Calculated properties

## La4AgZn2Al (space group C2/m), C2/m order
WC results
remark: doubtful: it includes the strain energy of another functional's geometry
E − E(R-3m ordering): 0.615 meV atom⁻¹